First-principles data

In on Sn's site next to In on Sn's site in rutile SnO2 [P42/mnm] (charge -1, spin 1/2, about Cs symmetry, nucleus: Sn with 6 O at 2.03 to 2.07 Å, 4.68 Å from the atom with the most spin) was studied in HSE06 (remark: the isotropic part lacks core polarization), where its isotropic component of the tin-119 hyperfine tensor equals 16.1 MHz and its anisotropic part (A∥ − a)/2 of the ¹¹⁹Sn hyperfine interaction equals 0.43 MHz.